Calculated properties

Q: What does DD-r2SCANH with spin-orbit coupling give for orthorhombic RbNa2Nb3O9 (rubidium sodium niobium oxide) (space group Amm2, #38)?
A: The offset of the lowest direct gap above the band gap computed with DD-r²SCANH is 0.44 eV.

Task: estimate the DD-r2SCANH with spin-orbit coupling result for trigonal BaSb2O6 (space group P-31m, #162).
Answer: offset of the lowest direct gap above the band gap computed with DD-r²SCANH 0.07 eV

Task: estimate the DD-r2SCANH with spin-orbit coupling result for tetragonal KTlCl2 (potassium thallium chloride) (space group P4/mmm, #123).
Answer: offset of the lowest direct gap above the band gap computed with DD-r²SCANH 0.56 eV

Q: What does DD-r2SCANH with spin-orbit coupling give for Pb2BeO3 (space group R32)?
A: The offset of the lowest direct gap above the band gap computed with DD-r²SCANH is 0.54 eV.

Q: What does DD-r2SCANH with spin-orbit coupling give for trigonal RbSrBiO3 (rubidium strontium bismuth oxide) (space group P-3, #147)?
A: The offset of the lowest direct gap above the band gap computed with DD-r²SCANH is 0.34 eV.

Q: What does DD-r2SCANH with spin-orbit coupling give for monoclinic Ag2IF·H2O (space group P21, #4)?
A: The offset of the lowest direct gap above the band gap computed with DD-r²SCANH is 0.01 eV.

Task: estimate the DD-r2SCANH result for orthorhombic Li2TiO3 (lithium titanium oxide) (space group Imm2, #44).
Answer: offset of the lowest direct gap above the band gap computed with DD-r²SCANH 0.15 eV

Task: estimate the DD-r2SCANH with spin-orbit coupling result for orthorhombic TeO2 (space group Fdd2, #43).
Answer: offset of the lowest direct gap above the band gap computed with DD-r²SCANH 0.72 eV

Task: estimate the DD-r2SCANH with spin-orbit coupling result for tetragonal BaZrN2 (barium zirconium nitride) (space group P4/nmm, #129).
Answer: offset of the lowest direct gap above the band gap computed with DD-r²SCANH 0.00 eV

Q: What does DD-r2SCANH with spin-orbit coupling give for rhombohedral RbLaO2 (rubidium lanthanum oxide) (space group R-3m, #166)?
A: The offset of the lowest direct gap above the band gap computed with DD-r²SCANH is 0.00 eV.

Q: What does DD-r2SCANH with spin-orbit coupling give for rhombohedral CsAgF6 (cesium silver fluoride) (space group R-3, #148)?
A: The offset of the lowest direct gap above the band gap computed with DD-r²SCANH is 0.04 eV.

Q: What does DD-r2SCANH with spin-orbit coupling give for orthorhombic RbGeBr3 (space group Pna21, #33)?
A: The offset of the lowest direct gap above the band gap computed with DD-r²SCANH is 0.00 eV.